Computed values

| crystal | symmetry | functional | surface energy [J/m²] |
|---|---|---|---|
| Ga<sub>11</sub>Fe<sub>4</sub>Mn<sub>9</sub> (010) surface | Cmmm | r²SCAN | 1.44 |